BaZn$_{2}$AlGe(100) slab (#107), 8.9-Å-thick slab / LDA (remark: doubtful: it includes the strain energy of another functional's geometry) / surface formation energy 1.1 J/m²
CaMnFeSi$_{2}$(100) slab (#119), 5.8-Å-thick slab / r²SCAN / ⟨d$_{NN}$⟩ 2.473 angstrom / film thickness t from the outermost nuclear positions 4.097 angstrom / minimum interatomic distance 2.291 angstrom
InGa4P2As3 (I-4m2), (100) surface, 4.0 Å film / HSE / electron affinity χ 3.5 eV
TiVO$_{4}$(100) slab (#51), 5.7-Å-thick slab / r²SCAN (remark: doubtful: the result may have an error that comes from the set-up or the analysis) / maximum local spin moment 0.964 μ_B
Ca$_{2}$La$_{4}$As$_{3}$N$_{2}$ (#139), neutral N vacancy, calculated in a cell of 33 atoms / GGA-PBEsol / electronic density of states near the Fermi level (within about 0.4 eV) 0.355 states/eV per atom
CdTe(101) slab (#136), 11.9-Å-thick slab / GGA-PBEsol / surface formation energy 0.3 J/m²
SrCoTeO$_{5}$ (#15) / r²SCAN / net magnetic moment μ 0.4 μB per atom
ordered Mg$_{2}$In$_{2.5}$Ga$_{0.5}$(101) slab (#123), 12.8-Å-thick slab / LDA (remark: doubtful: the cells may differ in a second way, such as a distortion that only some of them made, so their differences needn't come from the stated change) / electronic density of states near the Fermi level (within about 0.2 eV) 0.462 states/eV per atom
Mg5ZnIn2 (C2/m), Cd substituting for In, 1 in 8 / HSE (remark: doubtful: it includes the strain energy of another functional's geometry) / substitution energy E$_{sub}$ 0.0 eV
TaRh (P4/nmm), neutral Ta vacancy, 32-atom cell, Rh-rich / HSE (remark: doubtful: it includes the strain energy of another functional's geometry) / E$_{f}$ 2.8 eV
RbMnP (P4/nmm) / PBEsol+DMFT / calculated VBM–CBM gap 0.0 eV
Zn$_{3}$Se$_{2}$Te (#156), neutral O in an interstitial position, calculated in a cell of 48 atoms / r²SCAN / maximum atomic displacement in the host lattice 0.585 angstrom
Cd2HgTe3 (P-4m2), neutral Cd vacancy (site 2 of 3), 24-atom cell, from the pure elements / PET-OMat-S (machine-learned potential) / E$_{f}$ 2.2 eV
V$_{12}$CoPd$_{3}$ (#202) / r²SCAN / electronic density of states near the Fermi level (within about 0.4 eV) 1.190 states/eV per atom / ΔH$_{mix}$ relative to V$_{3}$Co (Pm$\bar{3}$n) and V$_{3}$Pd (Pm$\bar{3}$n) -1.325 meV/atom
CaMg4Pd2 (P42/mnm), (001) surface, 6.6 Å film / MACE-MPA-0 (machine-learned potential) / surface formation energy 0.8 J/m²
ordered BaSr$_{0.25}$Ca$_{0.75}$Bi (#121) / r²SCAN / bulk modulus K 25 GPa
Ta$_{5}$Mo(100) slab (#12), 19.6-Å-thick slab / r²SCAN / surface formation energy 2.7 J/m²
ZrWCoSi2 (I-4m2), Nb substituting for W, 1 in 5 / MACE-MPA-0 (machine-learned potential) / substitution energy E$_{sub}$ -0.8 eV
CrRh4, (110) film, about 13 Å thick ({210} on the underlying cubic axes), with Ir for the outermost Rh / GGA-PBEsol / work function Φ 5.0 eV
BaCu2Al (Pmmn), (010) surface, 10.4 Å film / GGA-PBEsol / surface formation energy 1.0 J/m²
ordered In$_{0.125}$Ga$_{0.625}$Al$_{0.25}$P (#6), neutral In on the Ga site (site 4 of 5), 32-atom supercell, elemental reference states / r²SCAN / E$_{f}$ 0.5 eV
Cr3Si-type Nb$_{3}$Si, substitutional Mg on the Si site, 1-in-8 replacement / r²SCAN+D3(BJ)-ATM / electronic density of states near the Fermi level (within about 0.4 eV) 1.036 states/eV per atom
ordered CdS$_{0.25}$Te$_{0.75}$ (#25), substitutional Br on the S site, 1-in-4 replacement / HSE / substitution energy E$_{sub}$ 0.8 eV
BaAuCu (#187), substitutional Zn on the Au site, 1-in-8 replacement / r²SCAN / lattice parameter a 4.520 angstrom / lattice parameter c 4.499 angstrom / average distance from the dopant site to its 3 nearest neighbors 2.514 angstrom / volume change per atom 0.012 %
Pb$_{4}$GeTe$_{5}$(100) slab (#79), 15.0-Å-thick slab / AM05 / electron affinity χ 3.6 eV
Pt$_{5}$Ag(010) slab (#65), 11.8-Å-thick slab / r²SCAN / electronic density of states near the Fermi level (within about 0.2 eV) 1.103 states/eV per atom
Ag3SiTe4 (I-42m), I substituting for Te, 1 in 16 / r²SCAN / lattice parameter a 6.287 angstrom / lattice parameter c 12.51 angstrom / average distance from the dopant site to its 4 nearest neighbors 2.980 angstrom / volume change per atom 1.221 %
ZrSSe (#36) / rVV10 / VRH shear modulus G 19.43 GPa / VRH Young's modulus 49.50 GPa / ν$_{H}$ 0.274
Ti$_{6}$C$_{5}$, (110)-oriented slab, ≈9 Å thick, Ti → Nb substitution at the outermost Ti sites / HSE / calculated VBM–CBM gap 0.0 eV
Sr2In3GaS8 (P222) / HSE / mean Ga–neighbor distance (4 nearest neighbors) 2.309 angstrom
Zr2ZnAl, (100) film, about 11 Å thick ({110} on the underlying tetragonal axes), with Tl for the outermost Al / GGA-PBEsol / ⟨d$_{NN}$⟩ 2.886 angstrom / thickness between the outermost atoms 9.081 angstrom / distance from a substituted site to the nearest host atom in the film 3.019 angstrom
Hf$_{3}$ZrCN$_{2}$ (#160), substitutional O on the N site (next to 6 Hf), 1-in-8 replacement / MS-PBEl / electronic density of states near the Fermi level (within about 0.4 eV) 0.455 states/eV per atom